DFT results

compound & symmetry & theory & C46 [GPa] \\
\hline
C10H18BrNO4S & P21 & r2SCAN+rVV10 & 0.3 \\